First-principles data

ωB97X-D3(BJ) predicts that gaseous Zr(SiH3)(OMe)3⁻ (doublet, anion of: trimethoxo(silyl)zirconium) has a minimum Hirshfeld spin population on a single methoxide ligand of 0.03 and a highest net spin population on one methoxy moiety from Hirshfeld partitioning of 0.05.

ωB97X-D3(BJ) predicts that gaseous SnH2(OMe)2⁺ (doublet, cation of: dihydridodimethoxotin) has a minimum Hirshfeld spin population on a single methoxide ligand of 0.00 and a highest net spin population on one methoxy moiety from Hirshfeld partitioning of 0.97.